Simulation summary

- La₂YSnN (P4/mmm): r2SCAN+rVV10 ε1 at 633 nm 4.4, ε″(633 nm) 9.7
- Y₃AuZn₈ (R3m): DFT (r2SCAN) ε1 at 633 nm -8.3, ε″(633 nm) 21
- Ca₂Zn₄InGe₃ (P-4m2): DFT (r2SCAN) ε1 at 633 nm 7.2, ε″(633 nm) 21
- RbCuPtSe3 (P21/m): r2SCAN+rVV10 ε1 at 633 nm 5.8, ε″(633 nm) 10
- YAu₃In (Pmmn): DFT (r2SCAN) ε1 at 633 nm -10, ε″(633 nm) 14
- La2Ni2GeP (P-6m2): DFT (r2SCAN) ε1 at 633 nm 3.1, ε″(633 nm) 14
- Ni₅RuZn₄ (P4/mmm): DFT (r2SCAN) ε1 at 633 nm -10, ε″(633 nm) 23
- Zr₂Co₃Ni (R-3m): DFT (r2SCAN) ε1 at 633 nm -3.9, ε″(633 nm) 28
- Ta5VW6 (Immm): DFT (r2SCAN) ε1 at 633 nm -2.5, ε″(633 nm) 17
- Ti₄Fe₇Ge₆ (Im-3m): DFT (r2SCAN) ε1 at 633 nm 5.0, ε″(633 nm) 22
- Ta₂RuB₂ (P4/mnc): DFT (r2SCAN) ε1 at 633 nm 6.2, ε″(633 nm) 22
- SrAgZn₂Ge (Imm2): DFT (r2SCAN) ε1 at 633 nm 0.60, ε″(633 nm) 17
- BaMgZnSi₂ (I-4m2): DFT (r2SCAN) ε1 at 633 nm 13, ε″(633 nm) 17
- Hf₆NiTe₂ (P-62m): DFT (r2SCAN) ε1 at 633 nm -0.89, ε″(633 nm) 18
- Fe₂Ir₃ (R-3m): DFT (r2SCAN) ε1 at 633 nm -16, ε″(633 nm) 30
- BaNbV₂O₈ (P-3m1): r2SCAN+U ε1 at 633 nm 3.3, ε″(633 nm) 0.14